Computed values

compound  symmetry  method  volume per atom [Å3/atom]
PbSnTeSe  R3m  HSE06+D3  29
BiZr2O2  I4/mmm  DFT-r2SCAN  16